formula  space group  functional  electrons per atom (filled shells, O 2p)  band centre from the valence band top (filled shells, O 2p) [eV]
Rb2Mg(SO4)2·6H2O  P2_1/c  DFT (r2SCAN)  5.0  -2.88